Calculated properties

Calculations on ScAuCl4 [C2/m] (at p = 3 GPa) with PBE+D3(BJ) yield a lattice constant a of 11.11 Å, a lattice constant b of 3.669 Å, a lattice constant c of 6.666 Å, a density of 4.755 g/cm³, a mean distance to the nearest neighbour of 2.508 Å and a shortest distance from Cl to its first shell of neighbours of 2.482 Å. With DFT (LDA), we obtain for Na2SO4-V (+3% [100] uniaxial strain) a lattice constant a of 5.935 Å, a lattice constant b of 9.468 Å, a lattice constant c of 12.01 Å, a density of 2.797 g/cm³, a mean distance to the nearest neighbour of 1.709 Å and a shortest distance from Na to its first shell of neighbours of 2.269 Å. Experimentally, Na2SO4 (oF56, Fddd) has a = 5.86 Å (on the paper's own axes). Experimentally, unstrained Na2SO4 (thenardite, Fddd) has a density of 2.66 g/cm³ (from specific gravity). Calculations on AuPtCs2O6 [Fm-3m] with DFT-PBE yield a lattice constant a of 8.517 Å, a density of 8.105 g/cm³, a mean distance to the nearest neighbour of 2.213 Å, a shortest distance from Pt to its first shell of neighbours of 1.973 Å and a longest distance from Pt to its first shell of neighbours of 1.973 Å. Calculations on Mg2TiSnO6 [R3] with DFT-PBEsol yield a lattice constant a of 5.171 Å, a lattice constant c of 13.96 Å, a density of 4.794 g/cm³, a mean distance to the nearest neighbour of 1.974 Å, a shortest distance from Sn to its first shell of neighbours of 2.017 Å and a longest distance from Sn to its first shell of neighbours of 2.158 Å. Calculations on SrEu2Cl6 [P42/mnm] with PBE+U yield a lattice constant a of 6.761 Å and a lattice constant c of 13.46 Å. Calculations on AlScYN3 [P3m1] with DFT-r2SCAN yield a lattice constant a of 3.194 Å, a lattice constant c of 7.759 Å, a density of 4.915 g/cm³ and a mean distance to the nearest neighbour of 2.221 Å. With DFT-PBEsol, we obtain for ordered AgCl0.5Br0.5 [Amm2] a lattice constant a of 3.828 Å, a lattice constant b of 3.751 Å, a lattice constant c of 11.79 Å, a density of 6.497 g/cm³ and a mean distance to the nearest neighbour of 2.742 Å. With DFT-PBE, we obtain for Ba2TiPbO6 [P4/mmm] a lattice constant a of 4.194 Å, a lattice constant c of 8.339 Å, a density of 7.082 g/cm³, a mean distance to the nearest neighbour of 2.200 Å, a shortest distance from O to its first shell of neighbours of 1.923 Å and a longest distance from O to its first shell of neighbours of 2.097 Å. With PBE+U, we obtain for InCoNa2F7 [Ima2] a lattice constant a of 10.72 Å, a lattice constant b of 7.763 Å and a lattice constant c of 7.536 Å. With DFT-PBE, we obtain for alpha-quartz SiO2 [P3221] a lattice constant a of 5.029 Å, a lattice constant c of 5.518 Å, a density of 2.477 g/cm³, a mean distance to the nearest neighbour of 1.625 Å, a shortest distance from Si to its first shell of neighbours of 1.625 Å and a longest distance from Si to its first shell of neighbours of 1.628 Å. Measurements on it find a = 4.914, c = 5.405 Å (α-quartz) and a density of 2.6 g/cm³ (α-quartz, single crystal). With DFT-r2SCAN, we obtain for Mo2P3F3 [Cmmm] (at 3 GPa) a lattice constant a of 8.541 Å, a lattice constant b of 9.288 Å, a lattice constant c of 3.970 Å, a density of 3.604 g/cm³, a mean distance to the nearest neighbour of 2.113 Å and a shortest distance from Mo to its first shell of neighbours of 1.997 Å. With DFT-PBEsol, we obtain for CuCoLa2Sb4 [P-4m2] ((001)-plane biaxial strain: +0.75%) a lattice constant a of 4.418 Å, a lattice constant c of 9.821 Å, a density of 7.688 g/cm³, a mean distance to the nearest neighbour of 2.877 Å, a shortest distance from La to its first shell of neighbours of 3.233 Å and a longest distance from La to its first shell of neighbours of 3.685 Å. With DFT-PBEsol, we obtain for ordered Hf0.25Zr0.5Ti0.25O2 [C222] a lattice constant a of 5.560 Å, a lattice constant b of 10.39 Å, a lattice constant c of 5.566 Å, a density of 5.545 g/cm³, a mean distance to the nearest neighbour of 2.005 Å and a shortest distance from Ti to its first shell of neighbours of 1.956 Å. Calculations on SnGe2C [R3m] with DFT-PBEsol yield a lattice constant a of 3.772 Å, a lattice constant c of 18.78 Å, a density of 5.941 g/cm³ and a mean distance to the nearest neighbour of 2.166 Å. Calculations on V2Ti4ZrN7 [R3m] ((0001)-plane biaxial strain: +2%) with DFT-PBE yield a lattice constant a of 3.074 Å, a lattice constant c of 50.90 Å, a density of 5.773 g/cm³, a mean distance to the nearest neighbour of 2.135 Å, a shortest distance from Ti to its first shell of neighbours of 2.130 Å and a longest distance from Ti to its first shell of neighbours of 2.158 Å. With DFT-PBEsol, we obtain for ordered Zr0.5Hf0.5O2 [I-4m2] ((001)-plane biaxial strain: -1.5%) a lattice constant a of 3.927 Å, a lattice constant c of 10.78 Å, a density of 6.669 g/cm³, a mean distance to the nearest neighbour of 2.038 Å, a shortest distance from Hf to its first shell of neighbours of 2.033 Å and a longest distance from Hf to its first shell of neighbours of 2.127 Å. With DFT-PBE, we obtain for HgAg5SbO6 [P-31c] ((11-20)-plane biaxial strain: -2.4%) a lattice constant a of 5.965 Å, a lattice constant c of 12.18 Å, a density of 8.249 g/cm³, a mean distance to the nearest neighbour of 2.113 Å, a shortest distance from Sb to its first shell of neighbours of 2.025 Å and a longest distance from Sb to its first shell of neighbours of 2.043 Å. With DFT-r2SCAN, we obtain for cuprostibite (Cu2Sb) (-1% [110] uniaxial strain) a lattice constant a of 3.990 Å, a lattice constant c of 6.071 Å, a density of 8.553 g/cm³, a mean distance to the nearest neighbour of 2.593 Å, a shortest distance from Cu to its first shell of neighbours of 2.566 Å and a longest distance from Cu to its first shell of neighbours of 2.849 Å. In the lab, unstrained Cu2Sb (P4/nmm) shows a density of 8.339 g/cm³. In the lab, unstrained Cu2Sb (tP6, P4/nmm) shows a = 4 Å. With rev-vdW-DF2, we obtain for ZnSn2GeO4 [Cm] (at 2 GPa) a lattice constant a of 4.917 Å, a lattice constant b of 4.482 Å, a lattice constant c of 10.79 Å, a density of 6.247 g/cm³, a mean distance to the nearest neighbour of 2.021 Å and a shortest distance from Sn to its first shell of neighbours of 2.099 Å. With rev-vdW-DF2, we obtain for Ga2InB3N6 [R3] (at 3 GPa) a lattice constant a of 5.000 Å, a lattice constant c of 18.34 Å, a density of 4.651 g/cm³, a mean distance to the nearest neighbour of 1.577 Å and a mean distance from the In site to its 3 nearest neighbours of 2.085 Å. Calculations on Ag4VFe3O8 [P1] with PBE+U yield a lattice constant a of 3.075 Å, a lattice constant b of 3.086 Å and a lattice constant c of 25.12 Å. With DFT-PBEsol, we obtain for Pt5Pd4Fe2Mn [Pmm2] (+1% [010] uniaxial strain) a lattice constant a of 3.827 Å, a lattice constant b of 3.890 Å, a lattice constant c of 11.52 Å, a density of 15.18 g/cm³, a mean distance to the nearest neighbour of 2.700 Å and a shortest distance from Pd to its first shell of neighbours of 2.691 Å. With PBE+U, we obtain for Al3RuGd [Pm-3m] a lattice constant a of 6.472 Å. With DFT-PBE, we obtain for Fe2CuNi5 [Pmmm] a lattice constant a of 3.507 Å, a lattice constant b of 3.580 Å, a lattice constant c of 7.184 Å, a density of 8.627 g/cm³, a mean distance to the nearest neighbour of 2.493 Å and a shortest distance from Cu to its first shell of neighbours of 2.506 Å.